crystal, case, functional, remark, shortest bond from adsorbate Cl to surface Hf [Å], shortest bond from adsorbate Hf to surface F [Å], largest Δd(Hf-Cl) on adsorption [Å]
"HfCl4 adsorbed on fluorinated monoclinic HfO2(-111), with 18.3 F per nm²", "coverage 0.76 per nm², intact", r²SCAN+rVV10, "partly dissociated, with a bond stretched by over 18%; the surface is metastable, as it has a lower form; a bond of the surface opens", 2.50, 2.10, 0.423